According to r2SCAN+rVV10, without spin-orbit coupling, over all directions, stannite-type CuZn2InSe4 has an average electron effective mass of 0.10 mₑ.
According to r2SCAN, without spin-orbit coupling, over all directions, trigonal MgCdO2 (P3m1) has an average electron effective mass of 0.27 mₑ.
According to r2SCAN, ZnBeSi2N4 (I-4) has an average electron effective mass of 0.45 mₑ.
According to r2SCAN+rVV10, cubic rubidium hexafluorosilicate (Rb2SiF6) (Fm-3m) has an average electron effective mass of 0.54 mₑ.
According to HSE06 with spin-orbit coupling where it matters, over all directions, rhombohedral Al4C3 (R-3m) has an average electron effective mass of 0.37 mₑ.